ScTaO4 [P-1]
functional: SevenNet-l3i5 (machine-learned potential)
shear modulus (Hill average): 80.43 GPa
Young's modulus (Hill average): 208.3 GPa
Poisson's ratio (Hill average): 0.295
longitudinal speed of sound in a polycrystal: 6.221 km/s
transverse speed of sound in a polycrystal: 3.355 km/s
elastic Debye temperature: 497.9 K